Calculated properties

Formula & Symmetry & Case & Method & Remark & Result \\
\hline
NH$_{2}$/NH-terminated β-Si$_{3}$N$_{4}$(0001) (6.0 NH$_{2}$/nm², 6.0 NH/nm²) & - & etch step (*N)2SiF2 + HCl(g) + NH3(g) → (*N)SiClF2 + *NH + NH3(g) (HCl breaking the Si-N back bond, with NH3 as the proton's relay; once the site has reacted with 1 HF; the site also has a dative bond to *NH2), simulation box with 1.50 nm² in-plane area & RPBE//r2SCAN+rVV10 & not checked against measurements; a better way to the gas may need less; other bonds change too & desorption energy E$_{des}$ of the volatile product -0.63 eV \\
Ti(CH$_{3}$)Cl$_{3}$* → TiCl$_{3}$* + CH$_{3}$* on C54-TiSi$_{2}$(111) (Si-terminated) with 10.3 Cl/nm² preadsorbed & - & slab area 1.36 × 10⁻¹⁴ cm² per cell & RPBE//rev-vdW-DF2 & the layer has a lower arrangement that the search missed; the surface itself rearranges; counts from the reactant's rearranged layer; may include a further rebuilding of the surface; it binds differently on the clean surface & transition-state destabilisation relative to the clean surface, both energies referenced to the gas (positive = less stable) 1.00 eV \\
wet chemical oxidation of the Si-Ge bond in SiGe (cluster model Si(OH)$_{2}$F-GeH$_{3}$) by aqueous H$_{2}$O$_{2}$ & - & multistep oxidation in 1 M etchant with 3 extra explicit solvent waters & LC-ωPBE-D3(BJ)/SMD//B3LYP-D4 & this method missed its lab check; in ωB97M-V/SMD it lies below a neighboring minimum, so is no barrier from that side & free energy of TS1 (Si–O formation with H transfer) relative to the isolated reactants at 25 °C 46.5 kJ/mol \\
zinc-blende gallium arsenide & F$\bar{4}$3m, no. 216 & zinc–gallium complex (Zn$_{Ga}$–Ga$_{As}$), charge 0, spin 1/2, about Cs symmetry, nucleus: As with 4 Ga at 2.45 to 2.46 Å, 8.03 Å from the atom with the most spin, mean of 2 alike & HSE06 hybrid DFT & probably depends on the cell's size & ∫(ρ↑ − ρ↓) dV over the atom's Voronoi cell 0.020 electrons; s contribution to the site's PAW-sphere spin magnetisation 0.001 electrons; PAW-sphere p spin population of the atom 0.012 electrons \\
bare Co(0001) surface & - & reaction BH3 → BH2* + H* (dissociative adsorption), slab model with a 0.84 nm² lateral cell & r2SCAN+rVV10 & not checked against measurements & adsorption energy of the reactant before it reacts (negative values mean binding) -2.41 eV; reaction energy from separated reactants to product -2.34 eV; reaction energy at the most stable site found, from separated reactants to product -2.40 eV \\
magnesium oxide & Fm$\bar{3}$m, no. 225 & niobium substitutional on magnesium (Nb$_{Mg}$), charge 0, spin 3/2, about Oh symmetry, nucleus: O with 5 Mg at 2.02 to 2.12 Å and 1 Nb at 2.21 Å, 2.21 Å from the atom with the most spin, mean of 6 alike & r2SCAN on HSE06 geometries & in a test radical the isotropic part was over 25% off the all-electron value & isotropic hyperfine interaction with the oxygen-17 nucleus -3.43 MHz; anisotropic part b of the ¹⁷O hyperfine interaction (A∥ = a$_{iso}$ + 2b) 1.95 MHz \\
non-crystalline SiO$_{2}$ carrying 4.1 OH per nm² of surface & - & intact adsorbed HNEt2, θ = 0.69 nm⁻² & r2SCAN on r2SCAN+rVV10 geometries & one small patch, and a learned potential made the glass; the surface is metastable, as it has a lower form; at best metastable, as a reacted form is lower & vacuum-level shift upon adsorption (vs. the adsorbate-free surface) -0.26 eV \\
the aqueous cleavage of the Si-O bond of Si(CH3)(OH)2-OSiH3 (a cluster model of a low-k organosilicate) by OH⁻ & - & no further explicit waters, etchant at 1 mol/L, associative path & ωB97M-V/SMD//B3LYP-D4 & this method missed its lab check; with so few waters the separated reactants lie too high, so the etchant seems too reactive & ΔE$_{el}$(separated reactants → reactant complex) -80.5 kJ/mol; electronic energy of the first saddle point (Si–O bond formation) measured from the separated reactants -29.3 kJ/mol; electronic energy of the adduct intermediate relative to the separated reactants -67.1 kJ/mol; E$_{el}$(TS2, Si–O cleavage) − E$_{el}$(separated reactants) -54.5 kJ/mol; E$_{el}$(product complex) − E$_{el}$(separated reactants) -81.6 kJ/mol \\
tungsten mononitride & Pm$\bar{3}$m, no. 221 & Ar bound to the N vacancy, 4 W and 8 N around Ar, counting the energy to form the vacancy, Ar dissolved from its own gas, removed N placed in a pure N reservoir & r2SCAN meta-GGA & not checked against measurements & solution energy E$_{sol}$ excluding zero-point energy 8.65 eV; solution energy E$_{sol}$ including zero-point energy 8.70 eV \\
individual Mn atom on an uncovered TiC(100) substrate & - & - & transition-state theory on RPBE with r2SCAN+rVV10's prefactor & the same calculation in r2SCAN+rVV10 missed its lab check on barriers; functionals disagree on its spin & per-path rate constant for hopping in the lowest-barrier direction at 25 °C 7.9e+08 s⁻¹; per-path rate constant for hopping in the lowest-barrier direction at 100 °C 3.4e+09 s⁻¹; per-path rate constant for hopping in the lowest-barrier direction at 250 °C 1.8e+10 s⁻¹; per-path rate constant for hopping in the lowest-barrier direction at 400 °C 4.4e+10 s⁻¹ \\
pristine Rh(111) & - & ordered monolayer of the amine C8H19N (R-NH2 → RNH2*, R = octyl), surface density 4.02 molecules per nm², 1 in each cell & optB88-vdW on rev-vdW-DF2 geometries & not checked against measurements & reaction energy per molecule relative to the uncoated surface and gas-phase molecules (negative = favorable) -1.98 eV \\
amorphous indium-zinc oxide (1:3 In:Zn) & - & Zn atom (bonded to 4 O; 3.24 Å from the defect) at an O vacancy with one H 2.4 Å away (charge -1; as H on metal; the missing O was bonded to 1 In and 3 Zn; the metals nearest to the vacant site are In at 1.7 Å, Zn at 1.8 Å, Zn at 2.0 Å, Zn at 2.3 Å and In at 3.3 Å) & LAK on r2SCAN geometries & such values missed their lab check; a learned potential made the glass; it may ionize in a larger cell; metals trap two of the electrons, and in HSE06 such forms are almost never as stable as charge +1; the sign means little, as η is near 1 & ⁶⁷Zn NQCC (C_Q) 12.4 MHz \\